compound & space group & system & method & remark & result \\
\hline
BaCuInF$_7$ & C2/c & temperature: 300 & Boltzmann equation in PET-OMat, on a structure that the potential relaxed and DFT didn't & without scattering by spins & κ$_L$ along b at 300 K (BTE, MLIP) 1.25 W m⁻¹ K⁻¹; κ$_{ph}$ ∥ c (300 K, BTE, ML potential) 1.25 W m⁻¹ K⁻¹ \\
SnVO$_4$ & Cmmm & temperature: 300 & Boltzmann equation in PET-OMat, on a structure that the potential relaxed and DFT didn't & without scattering by spins & κ$_L$ along b at 300 K (BTE, MLIP) 17.84 W m⁻¹ K⁻¹; κ$_{ph}$ ∥ c (300 K, BTE, ML potential) 25.12 W m⁻¹ K⁻¹ \\
Cu$_2$CoSiO$_5$ & C2/c & temperature: 300, grain: 50 & Boltzmann equation in PET-OMat, on a structure that the potential relaxed and DFT didn't & without scattering by spins & κ$_L$ along b at 300 K (BTE, MLIP) 0.86 W m⁻¹ K⁻¹; κ$_{ph}$ ∥ c (300 K, BTE, ML potential) 1.88 W m⁻¹ K⁻¹; orientationally averaged lattice thermal conductivity κ$_{lat}$ with grain-boundary scattering (d = 50 nm, T = 300 K, ML potential, BTE) 1.15 W m⁻¹ K⁻¹ \\
Sc$_2$GeSe & I4$_1$/amd & temperature: 300 & Boltzmann equation in PET-MAD, on a structure that the potential relaxed and DFT didn't & without scattering by electrons; metallic, and in good metals electrons carry most of the heat; the lattice part leaves out scattering by electrons, so may be too high & κ$_L$ along b at 300 K (BTE, MLIP) 16.27 W m⁻¹ K⁻¹; κ$_{ph}$ ∥ c (300 K, BTE, ML potential) 7.56 W m⁻¹ K⁻¹ \\
Gd$_2$ZrO$_5$ & Cmcm & temperature: 300 & Boltzmann equation in PET-OMat, on a structure that the potential relaxed and DFT didn't & without scattering by spins & κ$_L$ along b at 300 K (BTE, MLIP) 5.23 W m⁻¹ K⁻¹; κ$_{ph}$ ∥ c (300 K, BTE, ML potential) 8.17 W m⁻¹ K⁻¹ \\
ZnCo3Fe8O16 & P-4m2 & temperature: 300 & Boltzmann equation in PET-OMat, on a structure that the potential relaxed and DFT didn't & without scattering by spins & κ$_L$ along b at 300 K (BTE, MLIP) 18.58 W m⁻¹ K⁻¹; κ$_{ph}$ ∥ c (300 K, BTE, ML potential) 20.93 W m⁻¹ K⁻¹ \\
VOF$_2$ & Cc & temperature: 300 & Boltzmann equation in PET-OMat, on a structure that the potential relaxed and DFT didn't & without scattering by spins & κ$_L$ along b at 300 K (BTE, MLIP) 7.51 W m⁻¹ K⁻¹; κ$_{ph}$ ∥ c (300 K, BTE, ML potential) 8.43 W m⁻¹ K⁻¹ \\
spinel CoCr$_2$O$_4$ & - & temperature: 300 & Boltzmann equation in PET-OMat, on a structure that the potential relaxed and DFT didn't & without scattering by spins & κ$_L$ along b at 300 K (BTE, MLIP) 42.85 W m⁻¹ K⁻¹; κ$_{ph}$ ∥ c (300 K, BTE, ML potential) 42.85 W m⁻¹ K⁻¹ \\
InMoO$_3$ & P$\bar{1}$ & temperature: 300 & Boltzmann equation in PET-OMat, on a structure that the potential relaxed and DFT didn't & without scattering by spins & κ$_L$ along b at 300 K (BTE, MLIP) 1.88 W m⁻¹ K⁻¹; κ$_{ph}$ ∥ c (300 K, BTE, ML potential) 2.66 W m⁻¹ K⁻¹ \\
PdIr2F9 & P-1 & temperature: 300 & Boltzmann equation in PET-OMat, on a structure that the potential relaxed and DFT didn't & without scattering by electrons or spins & κ$_L$ along b at 300 K (BTE, MLIP) 7.06 W m⁻¹ K⁻¹; κ$_{ph}$ ∥ c (300 K, BTE, ML potential) 5.33 W m⁻¹ K⁻¹ \\
Ca$_2$V$_3$O$_8$ & C2/m & temperature: 300 & Boltzmann equation in PET-OMat, on a structure that the potential relaxed and DFT didn't & without scattering by spins & κ$_L$ along b at 300 K (BTE, MLIP) 5.54 W m⁻¹ K⁻¹; κ$_{ph}$ ∥ c (300 K, BTE, ML potential) 6.77 W m⁻¹ K⁻¹ \\
Ni3V2O8 & Cmce & temperature: 300 & Boltzmann equation in PET-OMat, on a structure that the potential relaxed and DFT didn't & without scattering by spins & κ$_L$ along b at 300 K (BTE, MLIP) 8.25 W m⁻¹ K⁻¹; κ$_{ph}$ ∥ c (300 K, BTE, ML potential) 8.99 W m⁻¹ K⁻¹ \\
Sn5Te6 & C2/m & temperature: 300 & Boltzmann equation in PET-MAD, on a structure that the potential relaxed and DFT didn't & without scattering by electrons; metallic, and in good metals electrons carry most of the heat; the lattice part leaves out scattering by electrons, so may be too high & κ$_L$ along b at 300 K (BTE, MLIP) 1.08 W m⁻¹ K⁻¹; κ$_{ph}$ ∥ c (300 K, BTE, ML potential) 1.43 W m⁻¹ K⁻¹ \\
α-MnMoO$_4$ & - & temperature: 300 & Boltzmann equation in PET-OMat, on a structure that the potential relaxed and DFT didn't & without scattering by spins & κ$_L$ along b at 300 K (BTE, MLIP) 1.25 W m⁻¹ K⁻¹; κ$_{ph}$ ∥ c (300 K, BTE, ML potential) 1.48 W m⁻¹ K⁻¹ \\